First-principles data

At the DFT (PBEsol) level, YIn2AlN4 (space group Cmmm) shows a m$_{e}$* of 0.12 m0. At the r2SCAN+D3(BJ)-ATM level, Na2Ba2BiSb (space group P-4m2) shows a m$_{e}$* of 0.21 m0. At the DFT (PBEsol) level, Pb4SSeTe2 (space group R3m) shows a m$_{e}$* of 0.60 m0. At the r2SCAN meta-GGA level, monoclinic Sr$_{5}$MgSe$_{5}$S (space group Cm, no. 8) (remark: doubtful) shows a m$_{e}$* of 0.41 m0. According to DFT (PBEsol), PbTi2SnO6 (space group R3m) has a m$_{e}$* of 1.25 m0. According to DFT-LDA, Sn2TeSe2S4 (space group C2) (remark: doubtful: the gap is so narrow that the bands may be inverted) has a m$_{e}$* of 0.39 m0. At the GLLB-SC level, rhombohedral SrGeS$_{2}$ (space group R$\bar{3}$m, no. 166) shows a m$_{e}$* of 0.34 m0. According to r2SCAN meta-GGA, monoclinic In$_{3}$Ga$_{2}$P$_{2}$As$_{3}$ (space group C2, no. 5) has a m$_{e}$* of 0.05 m0. At the DFT-LDA level, Sr4SbTe2Cl (space group I4/mmm) (remark: doubtful) shows a m$_{e}$* of 0.37 m0. At the HSE03 level, orthorhombic In$_{4}$AlSb$_{5}$ (space group Imm2, no. 44) shows a m$_{e}$* of 0.03 m0. At the DFT (PBEsol) level, tetragonal Ag$_{2}$RbPS$_{4}$ (space group I$\bar{4}$2m, no. 121) shows a m$_{e}$* of 0.23 m0. According to DFT-LDA, monoclinic Ba$_{2}$Nb$_{2}$O$_{7}$ (space group C2/m, no. 12) has a m$_{e}$* of 0.65 m0.